Calculated properties

crystal & symmetry & functional & result \\
\hline
Ca1 O6 P2 Tl2 & R-3m, No. 166 & r2SCAN & nearest neighbours (P–O) 1.53 Å; nearest neighbours (Ca–O) 2.34 Å; nearest neighbours (Tl–O) 2.99 Å \\
B4 Mn2 Ti1 & Immm, No. 71 & r2SCAN & nearest neighbours (B–B) 1.77 Å; nearest neighbours (Mn–B) 2.18 Å; nearest neighbours (Ti–B) 2.33 Å \\
Hf2 N2 O1 & P1, No. 1 & r2SCAN & nearest neighbours (Hf–N) 2.06 Å; nearest neighbours (Hf–O) 2.09 Å \\
RhPtAg & P4/nmm & r2SCAN & nearest neighbours (Rh–Rh) 2.65 Å; nearest neighbours (Rh–Pt) 2.74 Å; nearest neighbours (Ag–Ag) 2.75 Å \\
O8 Ra3 Tc2 & R-3m, No. 166 & r2SCAN & nearest neighbours (Tc–O) 1.81 Å; nearest neighbours (Ra–O) 2.67 Å \\
CeAl$_{2}$CmO$_{6}$ & Imm2, No. 44 & r2SCAN+U & nearest neighbours (Al–O) 1.90 Å; nearest neighbours (Cm–O) 2.38 Å; nearest neighbours (Ce–O) 2.39 Å \\
Al1 Ca5 & Pnma, No. 62 & r2SCAN & nearest neighbours (Ca–Al) 3.14 Å \\
Mn2 Si2 U1 & I4/mmm, No. 139 & r2SCAN & nearest neighbours (Si–Si) 2.37 Å; nearest neighbours (Mn–Si) 2.45 Å; nearest neighbours (U–Si) 3.07 Å \\